Calculated properties

Calculations on interstitial N next to interstitial N in 4H-SiC [P63mc] (4H polytype, charge -1, spin 1/2, about C1 symmetry, nucleus: C with 4 Si at 1.83 to 1.96 Å, 2.3 Å from the atom with the most spin) with DD-PBE0 on HSE06 geometries (remark: this charge is never the stable one) yield a ¹³C Fermi contact term a of 74.4 MHz, a dipolar ¹³C hyperfine coupling constant T (A∥ = a_iso + 2T) of 11.3 MHz and a net unpaired spin inside the atomic Voronoi polyhedron of 0.116 electrons.